Computed values

pair of neutral As and Xe atoms in vacuum, energies in the center-of-mass system, collision at zero impact parameter, lowest state found by scalar-relativistic PBE0 (remark: not checked against measurements) -> distance of closest approach (at 1000 eV) 0.673 Å, distance of closest approach (at 3000 eV) 0.4736 Å
aqueous cleavage of the Si-Si bond of SiH2(OH)-SiH2BH3⁻ (a cluster model of boron-doped silicon) by HF, 1 M etchant, 3 more waters treated explicitly, associative channel by DLPNO-CCSD(T)/CBS//B3LYP-D4 plus ωB97M-V/SMD solvation (remark: this method missed its lab check) -> Gibbs energy of the reactant complex relative to the separated reactants (25 °C) 24.1 kJ/mol, Gibbs energy of the intermediate relative to the separated reactants (adduct, 25 °C) 85.1 kJ/mol, Gibbs energy of the second transition state relative to the separated reactants (Si-Si breaks and H transfer, 25 °C) 144.2 kJ/mol, Gibbs energy of the product complex relative to the separated reactants (25 °C) -95.0 kJ/mol
an O vacancy in amorphous In-Ga-Zn oxide (In:Ga:Zn = 5:1:3), mean over sites by DFT-r2SCAN (remark: a learned potential made the glass; probably too shallow; leaves out levels buried in the valence band, so may be too shallow; some of its traps are shallow in r2SCAN, and may ionise in a larger cell) -> filled Kohn-Sham defect level relative to the conduction band minimum (charge 0) -0.45 eV
interstitial Cl in amorphous Ga-Zn oxide (Ga:Zn = 2:1), at a site where it rests at charge -1 as a chloride ion, with Cl bonded to Zn at 2.48 Å, Zn at 2.56 Å, Ga at 2.70 Å, Zn at 2.77 Å, Fermi level at the conduction band minimum, against ½Cl2 by DD-PBE0 (remark: a learned potential made the glass; not checked against measurements; one site in one model) -> formation energy (charge -1) -2.54 eV
Ta (Im$\bar{3}$m, cubic), freestanding 2.98-nm-thick (100)-oriented thin film, 18-layer slab at 300 K, current in the [001] direction by DFT-r2SCAN (remark: not checked against measurements) -> ballistic conductance per width 52.0 G₀/nm, ballistic conductance per cross-sectional area 1.35 ×10¹⁵ S/m², ratio to the bulk's ballistic conductance per area 0.769, ratio to the bulk's conductivity (at the same constant relaxation time) 0.666
the aqueous conversion of [Ca(C5H7O2)(H2O)5]⁺ (pentagonal bipyramidal, singlet, ligand bound by 2 carbonyl O) to [Ca(C5H7O2)(H2O)6]⁺ (dodecahedral, singlet, ligand bound by 2 carbonyl O), balanced by liquid water; ligand, in any protonation state: acetylacetonate by ωB97M-V/SMD//B3LYP-D4 with no outer waters (remark: not checked against measurements) -> standard Gibbs energy change at 25 °C 12.2 kJ/mol
reaction RhF6(g) + 2 (CH3)2NNH2(g) → Rh(s) + 2 CH3NCH2(g) + N2(g) + 6 HF(g) by ωB97M(2) with measured sublimation enthalpies (remark: the same calculation in ωB97M-V missed its lab check) -> reaction enthalpy at 298 K -9.61 eV
one Cr atom on free-standing monolayer h-BN with a 21.8° tilt boundary of pentagons and heptagons, with B-B bonds, where it lands from above by r2SCAN+rVV10 (remark: this method missed its lab check) -> height above the sheet's mid-plane 2.45 Å